Simulation summary

crystal & space group & theory & remark & formation energy referenced to the P3m1 phases of Ge$_3$Sn and Ge$_3$C [meV atom⁻¹] \\
\hline
Ge$_{18}$SnC$_5$ & P31m, No. 157 & GFN1-xTB (tight binding) & doubtful: the cell and its end members may not have kept one structure & 1.725 \\